Within GGA-PBEsol, CsCl-type TiRe is found to have a B$_{0}$ of 246 GPa.